monoclinic Sr3CuRhO6 (strontium copper rhodium oxide) in C2/c, #15, (11-1) facet by r2SCAN meta-GGA => valence band maximum below the vacuum level 2.65 eV
CdMnS2 in P3m1, (11-20) surface by r2SCAN meta-GGA => valence band maximum below the vacuum level 5.96 eV
SiB3 in Imma, (110) surface by r2SCAN meta-GGA => valence band maximum below the vacuum level 5.05 eV
alpha-lithium magnesium nitride in F-43m, #216, (110) facet by r2SCAN meta-GGA => valence band maximum below the vacuum level 3.44 eV